alpha-gallium nitride, neutral vacant N site, 36-atom cell
functional: GGA-PBEsol
mean outward shift of the defect site's first shell of neighbours: -0.055 Å
largest shift of a host atom: 0.058 Å

HfMoAs4 (Cm)
functional: HSEsol
calculated gap between filled and empty levels: 0.113 eV

Ag3Ca3AsP2 (P-6, #174)
functional: r²SCAN
remark: doubtful: it includes the strain energy of another functional's geometry
energy of mixing from CaAgAs and CaAgP in the P-62m structure: 3.357 meV/atom

SnTiSi2S8 (P-42m, #111)
functional: LAK
remark: doubtful: it includes the strain energy of another functional's geometry
energy of mixing from SnSiS4 and TiSiS4 in the P-4m2 structure: 6.253 meV/atom

stishovite (silica) (P4_2/mnm, #136), (110) surface plane, 11.9 Å film
functional: GGA-PBE
electron affinity: 4.13 eV
experiment: SiO2 (phase not stated): electron affinity 0.9 eV

NbTa2P3 (P-62m, #189)
functional: GGA-PBEsol
remark: without LO-TO splitting
highest zone-center phonon frequency: 384 cm-1

HfSnS4 (C2/m), sheet, 1 layer
functional: PBE+D3(BJ)
cleavage energy: 0.34 J/m2

Ge5C (I-4m2, #119), Ga incorporated on the C sublattice, 1 in 5
functional: GFN1-xTB (tight binding)
density of states within about 0.4 eV of the Fermi level: 0.155 states/eV per atom